We ran BEEF-vdW on monoclinic Ni₂FeMn₂ (C2/m, no. 12) and found that its net magnetic moment is 0.69 μB/atom. We ran r2SCAN on substitutional Ni on the Si site in tetragonal Hf₃Si₂ (P4/mbm, no. 127) (1/12 substitution) and found that its substitution energy is 1.56 eV. When monoclinic Ga₄SiO₈ (C2/m, no. 12) is calculated with MACE-MPA-0 (machine-learned potential), the volume is 10.9 Å³/atom. We ran r2SCAN on substitutional O on the N site in η-Ti₃N₂ (R3̄m, no. 166) (1/14 substitution) and found that its density of states within about 0.4 eV of the Fermi level is 0.462 states/eV per atom. We ran r2SCAN+D3(BJ) on In substituting for Ga (3-fold site) in GaB3N2P2 (Cm) (1 in 4) and found that its mean distance from the doped site to its 3 nearest neighbours is 2.158 Å and its change in volume per atom is 2.162 %. We ran LAK on P substituting for O (site 2 of 4) in MgZrTa2O8 (P2) (1 in 16) and found that its calculated widest gap near the Fermi level is 1.023 eV and its calculated gap between filled and empty levels is 1.023 eV. We ran LDA on a (010)-oriented orthorhombic Ni₅Pt₆Si surface (Cmmm, no. 65) (thickness t = 11.5 Å) and found that its work function is 5.41 eV. When the (100) surface of In2Al3Sb5 (I-4m2) (4.5 Å film) is calculated with HISS, the calculated smallest direct gap is 2.003 eV. We ran rev-vdW-DF2 on a (100) film of La2Pd2Sn (about 12 Å thick (on the ordered crystal's own axes), with Lu for the outermost La) and found that its work function is 3.45 eV. When orthorhombic Cu₃InO₂ (Ibam, no. 72) is calculated with HSE06, the bulk modulus is 85 GPa. When orthorhombic Cu₂Fe₃Ni₃ (Cmmm, no. 65) is calculated with HSE06, the density of states within about 0.4 eV of the Fermi level is 0.329 states/eV per atom, the spin polarisation near the Fermi level is -35.91 %, the shear modulus (Hill average) is 56.84 GPa, the Young's modulus (Hill average) is 142.7 GPa, the largest spin moment on one atom is 3.322 μB and the Poisson's ratio (Hill average) is 0.255. We ran PBEsol on orthorhombic GaY₃Se₂ (Immm, no. 71) (remark: without LO-TO splitting) and found that its highest zone-center phonon frequency is 210 cm-1. When monoclinic Zr₂Hf₃N₄ (C2/m, no. 12) is calculated with TM, the density of states within about 0.2 eV of the Fermi level is 0.372 states/eV per atom. When triclinic SnCu₂Pd₆Sr₄Sb₇ (P1, no. 1) (closely spaced dopants) is calculated with HSE06, the density of states within about 0.4 eV of the Fermi level is 0.344 states/eV per atom. We ran LAK on tetragonal Ag₂BeSiSe₄ (I4̄, no. 82) and found that its hole mass (harmonic mean over directions) is 0.906 m_e and its median energy of the optical transitions is 5.825 eV. We ran SOGGA on CsNaZnS2 (C2/c) and found that its volume is 25.4 Å³/atom. We ran r2SCAN on triclinic Ga₃Ag₈Ba₃ (P1̄, no. 2) and found that its lattice constant a is 4.737 Å, its lattice constant b is 8.899 Å and its lattice constant c is 9.133 Å. When a (100)-oriented tetragonal Al₂Zn₂Mg surface (I4/mmm, no. 139) (thickness t = 7.7 Å) is calculated with TM (remark: doubtful), the density of states within about 0.2 eV of the Fermi level is 0.415 states/eV per atom. When a (010)-oriented orthorhombic Cd₂MgSSe₂ surface (Cmc2₁, no. 36) (thickness t = 7.3 Å) is calculated with HSE06, the calculated band gap is 2.79 eV. When a (112̄0)-oriented rhombohedral ordered Cd₀.₆Zn₀.₄S₀.₄Te₀.₆ surface (R3m, no. 160) (thickness t = 8.5 Å) is calculated with HSE12s, the calculated smallest direct gap is 2.385 eV. When tetragonal InCuAu₂ (I4/mmm, no. 139) is calculated with r2SCAN, the lattice constant a is 4.228 Å, the lattice constant c is 7.611 Å, the density is 13.97 g/cm³, the mean distance to the nearest neighbour is 2.844 Å and the shortest distance between two atoms is 2.844 Å. When a neutral Mo vacancy in V2MoB6 (P6/mmm) (54-atom cell) is calculated with r2SCAN, the density of states within about 0.4 eV of the Fermi level is 0.381 states/eV per atom. We ran PET-OMat-S (machine-learned potential) on monoclinic TlNa₂As (P2₁/m, no. 11) and found that its volume is 27.4 Å³/atom. When monoclinic Sn₅Te₆ (C2/m, no. 12) is calculated with LDA, the density of states within about 0.4 eV of the Fermi level is 0.525 states/eV per atom.